## Si0.5Ge0.5(100)-(2×1), with one H on each dimer atom, reaction Ge-H* + BCl3 → Ge-Cl* + BHCl2, 1.22 nm² cell
r2SCAN+rVV10 results
remark: one random arrangement of the alloy
bond distance of the new Ge-Cl bond in the final state: 2.19 Å

## (111) surface of germanium with one Cl atop every top-layer Ge atom, etch step (*Ge)3GeCl + HCl(g) → (*Ge)2GeCl2 + *GeH (HCl breaking the Ge-Ge back bond), surface unit cell of 1.25 nm²
r2SCAN+rVV10 results
length of the Ge–Cl bond formed in the reaction, in the product geometry: 2.15 Å
length of the Ge–H bond formed in the reaction, in the product geometry: 1.54 Å

## Si(100)-(2×1) surface with every surface dimer terminated by one Cl per atom, etch step (*Ge)SiCl3 → *GeCl + SiCl2(g) (SiCl2 leaving; once the site has reacted with 2 Cl2; Ge in place of two of the site's Si neighbours), surface unit cell of 1.18 nm²
r2SCAN+rVV10 results
remark: includes the strain of a crowded layer
length of the Ge–Cl bond formed in the reaction, in the product geometry: 2.32 Å